DFT results

Sr2Sb2O2Se3 in C2/m by HSE06 + spin-orbit coupling -> ni at 600 K 7.7e+14 cm^-3, ni at 900 K 6.3e+16 cm^-3